Simulation summary

r2SCAN+rVV10 predicts that NiMnO₂ in R-3m has a net spin moment of 0.00 μB per atom.
r2SCAN+rVV10 predicts that Rb₃VO₃Se in R3c has a net spin moment of 0.00 μB per atom.
r2SCAN meta-GGA gives K₃MnO₃ in P-1 a net spin moment of 0.00 μB per atom.
HSEsol gives ordered Mg₀.₈Cd₀.₂S in P3m1 a net spin moment of 0.00 μB per atom.
r2SCANh predicts that Cs₂TiO₂S in Cmcm has a net spin moment of 0.00 μB per atom.
r2SCAN meta-GGA predicts that YMnGa in P4/nmm has a net spin moment of 0.00 μB per atom.
r2SCAN meta-GGA predicts that ThRu3B2 in P6/mmm has a net spin moment of 0.00 μB per atom.
r2SCAN meta-GGA predicts that BaMgPtSi2 in P4/nmm has a net spin moment of 0.00 μB per atom.
DFT (PBE) gives TiTaNi in Fddd a net spin moment of 0.00 μB per atom.
r2SCAN meta-GGA gives K₁₁Sb₄ in Pm-3m a net spin moment of 0.06 μB per atom.
r2SCAN meta-GGA gives NaIrTe₂ in R-3m a net spin moment of 0.00 μB per atom.
r2SCAN meta-GGA predicts that Ta₃Nb₄B₂C₆ in R-3m has a net spin moment of 0.00 μB per atom.
r2SCAN meta-GGA predicts that Ce2Co5B2 in R-3m has a net spin moment of 0.06 μB per atom.
r2SCAN meta-GGA predicts that Fe2As in Amm2 has a net spin moment of 0.60 μB per atom.
r2SCAN+D4 predicts that BiOF in Pnma has a net spin moment of 0.00 μB per atom.
r2SCAN meta-GGA gives Rb₃BiV₂O₈ in P-3m1 a net spin moment of 0.00 μB per atom.
r2SCAN+rVV10 gives Cs3CdBrCl4 in I4/mcm a net spin moment of 0.00 μB per atom.
r2SCAN meta-GGA gives beryllium ferrite (BeFe₂O₄) in Fd-3m a net spin moment of 0.00 μB per atom.
DFT (PBE) gives Li₂MgAl in Fm-3m a net spin moment of 0.00 μB per atom.
r2SCAN meta-GGA predicts that Ba₂Sr₂Os₂O₉ in P321 has a net spin moment of 0.00 μB per atom.
HSEsol predicts that ordered Li₂Ba₀.₅Sr₀.₅Te₂ in P2/m has a net spin moment of 0.00 μB per atom.
r2SCAN meta-GGA gives LiBeSbF6 in P21 a net spin moment of 0.00 μB per atom.
DFT (PBE) predicts that La₅Bi₃I in P6₃/mcm has a net spin moment of 0.00 μB per atom.
r2SCAN+U+rVV10 gives Fe₃(HPO₄)(H₂PO₄)(OH)₆ in Cm a net spin moment of 0.00 μB per atom.
LAK predicts that LiAlSi in Pnma has a net spin moment of 0.00 μB per atom.
r2SCAN meta-GGA gives Na5TlO4 in Pnc2 a net spin moment of 0.00 μB per atom.
r2SCAN meta-GGA predicts that Sr₄Ni₂Ti₂O₁₁ in P4/mmm has a net spin moment of 0.02 μB per atom.
r2SCANh predicts that NaInTe2 in I4/mcm has a net spin moment of 0.00 μB per atom.
r2SCAN meta-GGA predicts that Ba₃Sn₅ in Cmcm has a net spin moment of 0.00 μB per atom.
r2SCAN+rVV10 gives K₂NbVCl₆ in P-3m1 a net spin moment of 0.00 μB per atom.
r2SCAN meta-GGA predicts that Sc₃NiPd₂Al₃ in P-62m has a net spin moment of 0.00 μB per atom.
DFT (PBE) gives TiOsB in Cmcm a net spin moment of 0.00 μB per atom.